Calculated properties

Co5Pt2Ni in R3m / WC / calculated bandgap energy 0.0 eV
Y$_3$Te$_2$S$_2$ in C2/m / r2SCAN meta-GGA / mean density of states in a window of roughly ±0.2 eV centred on E$_F$ 0.356 states/eV per atom
Sn$_3$Pb$_3$S$_2$Te$_4$ in Pm / HSE06 hybrid DFT / lattice parameter along the a axis 7.671 Å / cell parameter along the b axis 4.413 Å / lattice parameter c 11.05 Å / ρ$_{calc}$ 6.888 g/cm³ / average nearest-neighbor distance ⟨d$_{NN}$⟩ 2.908 Å / β (conventional cell) 90.38 deg
Y4PdAl3 in Pmm2 / DFT-LDA (remark: doubtful: it includes the strain energy of another functional's geometry) / heat of formation -0.5 eV atom⁻¹